{"formula": "BeMgS2", "sg": "I-42d, tetragonal", "xc": "HSE06", "cell volume per atom [Å³/atom]": 18.1}
{"formula": "MgTh", "sg": "P4/nmm, tetragonal", "case": "(103) slab", "xc": "r2SCAN", "surface formation energy [J m⁻²]": 1.01}
{"formula": "Ag2CuPTe4", "sg": "I-4, tetragonal", "xc": "HSEsol", "theoretical bandgap energy [eV]": 0.62}
{"formula": "N2O3Zr3", "sg": "Cmcm, orthorhombic", "xc": "r2SCAN+rVV10", "magnetic moment [μ_B/atom]": 0.00}
{"formula": "K3NdO6Sb2", "sg": "P-3, trigonal", "xc": "r2SCAN", "calculated density [g/cm3]": 4.25, "decomposition energy ΔE_d (compound minus competing phases) [meV atom⁻¹]": -45}
{"formula": "N2SnTi3", "sg": "P6_3/mmc, hexagonal", "xc": "r2SCAN, harmonic", "r2SCAN wavenumber of the lowest Γ-point optical phonon (negative when imaginary) [cm-1]": 63, "ω_max(Γ) (r2SCAN, no LO-TO splitting) [cm-1]": 517, "lowest r2SCAN vibrational frequency among modes that double the unit cell (negative for an imaginary mode) [cm-1]": 36, "r2SCAN most negative phonon frequency (0 if no imaginary modes) [cm-1]": 0, "r²SCAN maximum phonon frequency ω_max [cm-1]": 548, "first moment of the normalized r2SCAN phonon density of states [cm-1]": 309}
{"formula": "Na4PbSe6Si2", "sg": "C2, monoclinic", "case": "(11-1) slab", "xc": "r2SCAN+rVV10", "surface formation energy [J m⁻²]": 0.44}
{"formula": "CrNb4Si3", "sg": "I4/mcm, tetragonal", "case": "(210) slab, without spin polarization", "xc": "PBEsol", "vacuum work function [eV]": 4.33}